| Compound | Case | Method | Remark | Film thickness from the topmost atom of the uncoated substrate to the topmost atom of the monolayer, ignoring hydrogen [Å] |
|---|---|---|---|---|
| bare AlN(10$\bar{1}$0) surface | ordered monolayer of the phosphonic acid C6H7O3P (R-PO(OH)2 → RPO3H* + H*, R = phenyl, H* on a surface anion), 1-molecule cell, 3.24 molecules/nm² | rev-vdW-DF2 | this kind of calculation missed its lab check; protons moved, so the layer isn't quite the equation's product | 6.5 |